DFT results

| Formula | Theory | Remark | Hirshfeld charge on the Pt in the product [e] |
|---|---|---|---|
| oxidative addition reaction PtCl₂(CO) + H₂S → PtH(SH)Cl₂(CO) in the gas phase | ωB97X-D3(BJ) | a species has a lower, rearranged form | 0.44 |